r²SCAN run on SrWF6 (#149) finished: calculated density = 4.746 g/cm^3, mean nearest-neighbour distance = 2.024 Å, lattice constant a = 5.373 Å, unit-cell edge length c = 5.394 Å, average nearest-neighbor distance at the 6-coordinate W site = 1.967 Å
rVV10 run on HfMo3S6Te2 (#156) finished: elastic constant C33 = 56.85 GPa, elastic constant C44 = 9.86 GPa, νH = 0.280
GLLB-SC run on SrS3 (P-421m) finished: hole effective mass mh* harmonically averaged over directions = 1.856 m0
vdW-DF run on Sr2AgMg (#38) finished: formation energy per atom = -0.28 eV per atom
M11-L run on La6MoO12 (#148), P = 8 GPa finished: calculated smallest valence-to-conduction band gap at the same k-point = 2.691 eV
rVV10 run on AgAuS (#11) finished: θD from the mean sound velocity = 132.8 K
GGA-PBEsol run on PtIr2 (#164) finished: electronic density of states near the Fermi level (within about 0.2 eV) = 1.157 states/eV per atom, average Fermi velocity = 4.916 10⁵ m/s, Hill shear modulus = 171.3 GPa, VRH Young's modulus = 442.0 GPa, elastic constant C11 = 603.8 GPa, elastic constant C12 = 245.9 GPa
HSE run on Mg2ZrLi (#123) (remark: doubtful: it includes the strain energy of another functional's geometry) finished: formation energy per atom = 0.03 eV per atom
r²SCAN run on SrZn2Ag3 (P6/mmm), on the lattice of SrMg2Ag3 finished: intrinsic resistivity at 300 K = 14.9 μΩ·cm
TASK run on CaFeOS (#4) finished: maximum local spin moment = 3.553 μ_B
GGA-PBEsol run on Sr2Cd4AlInSi2 (#5) (remark: without LO-TO splitting) finished: top zone-centre optical mode = 319 cm^-1
r²SCAN run on NaBrF2 (#194), under uniaxial strain of -1% in the [0001] direction finished: εs = 6.2
PET-OMat-S (machine-learned potential) run on CsRb3AuBr3 (Amm2) finished: mean atomic volume = 45.5 Å^3/atom
r²SCAN run on In3Al4P4As3 (R3m), at 4 GPa (remark: without LO-TO splitting) finished: top zone-centre optical mode = 477 cm^-1
PET-OMAD-S (machine-learned potential) run on ZnMoO4 (#14), (001)-plane biaxial strain: -0.5% finished: E_strained − E_unstrained = 0.046 meV/atom, average in-plane stress (tensile positive) = -0.068 GPa
r2SCAN+D3(BJ) run on MgIn2SnO6 (P-3m1) finished: lowest Γ-point phonon frequency excluding acoustic modes (imaginary reported as negative) = 48.80 cm^-1
GGA-PBEsol run on Y4CS2 (Cmmm) finished: bulk modulus B = 84 GPa
r2SCAN+rVV10 run on Al2ZrN2 (#166) finished: electronic density of states near the Fermi level (within about 0.2 eV) = 0.219 states/eV per atom
r²SCAN run on SnGe4C (#156) finished: formation energy per atom = 0.54 eV per atom
rSCAN run on MgSnTe2 (#166), P = 2 GPa finished: electronic density of states near the Fermi level (within about 0.2 eV) = 0.022 states/eV per atom
GGA-PBEsol run on HfZrO4 (#7), (001)-plane biaxial strain: -0.5% finished: E_strained − E_unstrained = 0.718 meV/atom, average in-plane stress (tensile positive) = -2.069 GPa
HSE run on MgAuAgIn (#216) finished: formation energy per atom = -0.32 eV per atom
SCAN run on TiNb3Ru (#160) finished: electronic density of states near the Fermi level (within about 0.4 eV) = 0.896 states/eV per atom
PET-OMat-S (machine-learned potential) run on Ta2V3Cr (#166) finished: mean atomic volume = 14.8 Å^3/atom